| compound | space group | system | method | magnetic moment [μB per atom] |
|---|---|---|---|---|
| Sr2HfRuO6(100) slab | I4/m, #87 | film thickness 11.2 Å | r2SCAN meta-GGA | 0.20 |